Computed values

amorphous SnO2, reaction Sn-O + CH3OH → Sn-OCH3 + H-O of one molecule with one Sn-O bond, at one 2.13 Å bond picked as typical, with the attacked Sn bonded to 6 O, and the leaving O to 3 Sn at angles of 99° and 105° to the bond, in the product by r2SCAN+rVV10 (remark: a learned potential made the glass; other bonds change too; the molecule falls apart with no barrier; the attacked bond doesn't fully break) => net Bader charge of the tin atom under attack 2.56 e, AIM charge on the departing oxygen atom -1.27 e, q_Bader(O of the molecule) -1.23 e, Bader charge q(H) of the transferred atom 0.66 e